Computed values

r2SCAN+rVV10 predicts that CdZnBe3S5 (space group P1, triclinic) has a bulk modulus of 86 GPa.
r2SCAN+rVV10 predicts that Ag2Hg4Ni3F30 (space group P-3, trigonal) has a bulk modulus of 38 GPa.